- monoclinic O$_{2}$Zr, Mn$_\text{Zr}$ center, charge -1, spin 2, about C1 symmetry, nucleus: Zr with 7 O at 2.05 to 2.28 Å, 3.13 Å from the atom with the most spin: HSE06 (remark: hardly checked against measurements for such a metal; the isotropic part is numerically unsure by about 3 MHz; the isotropic part lacks core polarization) ⁹¹Zr principal hyperfine coupling constant of smallest magnitude -2.44 MHz, zirconium-91 principal hyperfine coupling (intermediate in magnitude) -2.91 MHz, largest-magnitude principal value of the ⁹¹Zr hyperfine tensor -3.96 MHz